Compound & Symmetry & System & Theory & Remark & Result \\
\hline
ordered InP$_{0.75}$As$_{0.25}$ & P3m1 & - & SOGGA & doubtful: the gap is so narrow that the bands may be inverted & hole mass (harmonic mean over directions) 0.077 m_e \\
FeWO4Cl & P4/nmm & sheet, 1 layer & rVV10 & not the ground state & hole mass (harmonic mean over directions) 3.183 m_e; largest spin moment on one atom 3.787 μB \\
Fr$_{6}$H$_{2}$BrF$_{3}$ & Cm & - & DFT (PBEsol) & doubtful & hole mass (harmonic mean over directions) 7.099 m_e \\
Cd$_{2}$Zn$_{3}$S$_{4}$Se & Imm2 & - & DFT (PBEsol) & - & hole mass (harmonic mean over directions) 0.328 m_e; shear modulus (Hill average) 24.94 GPa; Young's modulus (Hill average) 66.74 GPa; Poisson's ratio (Hill average) 0.338; longitudinal speed of sound in a polycrystal 4.622 km/s \\
Sn$_{2}$PtSe$_{6}$ & R$\bar{3}$ & two-dimensional (2D) nanosheet, 2-layer slab & DFT-LDA & - & hole mass (harmonic mean over directions) 1.224 m_e \\
AlSiO3 & P-31m & - & DFT (r2SCAN) & - & hole mass (harmonic mean over directions) 0.893 m_e \\
Li$_{4}$LaSb$_{3}$O$_{8}$ & I4mm & - & hybrid DFT (HSE06) & - & hole mass (harmonic mean over directions) 0.304 m_e \\
Rb3LuSc2Po6 & C2/m & - & r²SCAN+D3(BJ)-ATM+SOC & doubtful: the gap is so narrow that the bands may be inverted & hole mass (harmonic mean over directions) 0.140 m_e \\
Ga2Ti2O7 & P21/c & - & DFT (r2SCAN) & - & hole mass (harmonic mean over directions) 1.609 m_e \\
Mg$_{2}$VI$_{6}$ & P$\bar{3}$1m & two-dimensional (2D) nanosheet, 2-layer slab & rVV10 & doubtful & hole mass (harmonic mean over directions) 2.392 m_e \\
SrI$_{2}$ & R$\bar{3}$m & two-dimensional (2D) nanosheet, layer count 1 & DFT-LDA & - & hole mass (harmonic mean over directions) 0.613 m_e \\
Sn$_{2}$PtS$_{6}$ & C2/m & - & r²SCAN+D3(BJ) & - & hole mass (harmonic mean over directions) 0.866 m_e \\
BeZnTe$_{2}$ & I$\bar{4}$2d & - & DFT (PBEsol) & - & hole mass (harmonic mean over directions) 0.255 m_e; shear modulus (Hill average) 31.45 GPa; Young's modulus (Hill average) 79.28 GPa; elastic constant C11 84.91 GPa; elastic constant C12 41.04 GPa \\
SrAgTaS$_{4}$ & P2$_{1}$/m & - & r²SCAN+D3(BJ)-ATM+SOC & - & hole mass (harmonic mean over directions) 1.304 m_e \\
AlB$_{2}$P$_{2}$As & C2 & - & DFT (PBEsol) & - & hole mass (harmonic mean over directions) 0.267 m_e; shear modulus (Hill average) 87.34 GPa; Young's modulus (Hill average) 211.5 GPa; Poisson's ratio (Hill average) 0.211; Vickers hardness (empirical estimate) 13.19 GPa \\
CoRh$_{3}$As$_{4}$P$_{4}$ & P1 & - & WC & - & hole mass (harmonic mean over directions) 0.236 m_e \\